DFT results

Task: estimate the r2SCAN result for LuMoO4 [P-1] (window: 120 400) (remark: with a line 91% as strong at 272 cm⁻¹).
Answer: Raman shift of the strongest line from 120 to 400 cm⁻¹ 229 cm^-1

Task: estimate the r2SCAN+rVV10 result for the (0001) surface of Pm4HgS2 [P63/mmc].
Answer: surface energy per unit area 0.94 J/m²

Task: estimate the HSE06 result for 6H-Ba4Ta2O9 [#176].
Answer: net magnetic moment μ 0.00 μ_B/atom

Task: estimate the r2SCAN result for KBaBAs2O8 [#9].
Answer: ΔEf -2.13 eV per atom

Q: What does r2SCAN with the gap of G0W0 from r2SCAN, with independent particles give for Y3TaO7 [C2221] (gap: G0W0)?
A: The largest principal refractive index in the long-wavelength limit is 1.95 and the oscillator energy in the single-oscillator model of refractive index dispersion is 10.8 eV.

Task: estimate the r2SCAN result for orthorhombic distrontium silicide.
Answer: r2SCAN high-frequency relative permittivity 12.42

Q: What does TASK give for silicon diselenide [#137]?
A: The calculated offset of the lowest direct gap above the band gap from the TASK meta-GGA is 0.39 eV.

Q: What does r2SCAN+rVV10 give for Cd2ZnSe3 [#9]?
A: The net magnetic moment μ is 0.00 μ_B/atom.

Task: estimate the HSE06 result for ordered Sc0.25Al0.75N [#8].
Answer: calculated VBM–CBM gap 5.03 eV

Q: What does r2SCAN give for a (11-22)-oriented SnV2O6 surface [#162]?
A: The work function φ is 5.44 eV.

Task: estimate the r2SCAN+rVV10 result for the (130) surface of HfZr2N4 [Cmcm].
Answer: surface energy per unit area 1.90 J/m²

Task: estimate the r2SCAN+U result for MnFeGaO4 [Imma].
Answer: largest atomic magnetic moment 3.45 μ_B, magnetization 0.00 T and ferromagnetic stabilization energy relative to the lowest competing magnetic order -49 meV per magnetic atom
When MnFeGaO4 (spinel, Fd-3m) is measured, the saturation moment per atom is 0.119 μB (quenched).

Q: What does AMSET without the carriers' screening of phonons (r2SCAN's bands fitted to HSE06's, with spin-orbit coupling) give for ordered ZnSe0.5S0.5 [#115]?
A: The AMSET-calculated hole mobility μh at 900 K is 8 cm2/V·s, the p-type PF_max (AMSET, 900 K) is 17.0 μW/(cm K²), the p-type Seebeck coefficient S (10¹⁹ cm⁻³, 900 K, AMSET) is 490 μV K⁻¹, the maximum p-type thermoelectric figure of merit at 900 K (assumed κL) is 0.77, the μh (AMSET, 900 K, second-best axis) is 8 cm2/V·s and the 1/τ_POP (holes, pure crystal, 900 K) is 251.7 per ps.

Q: What does r2SCAN give for YTiNi [#129]?
A: The net magnetic moment μ is 0.00 μ_B/atom.

Task: estimate the r2SCAN result for ZnAlON [#29].
Answer: elastic shear modulus 82 GPa and Young's modulus 213 GPa

Task: estimate the r2SCAN result for Sc4Bi2O [#139].
Answer: atomic volume 21.1 A^3/atom